Computed values

When the (110) surface plane of B2 CsCl (14.1 Å slab) is calculated with PBE+D4, the electron affinity is 1.02 eV.
We ran PBE on AgCu2Sn in Pmn21 and found that its density of states within about 0.2 eV of the Fermi level is 0.279 states/eV per atom.